First-principles data

- YCuSe2 (space group C2/m), F on Se's site, site 4i at 0.38 0 0.71: r²SCAN with HSE06 band edges transition level above valence band (+1/-1) 1.71 eV, transition level below conduction band (+1/-1) 0.26 eV
- orthorhombic SiP2 (space group Pbam), C substituting for P, site 4h at 0.04 0.88 0.5: r²SCAN+rVV10 with HSE06 band edges transition level above valence band (0/-1) 0.71 eV, transition level below conduction band (0/-1) 1.17 eV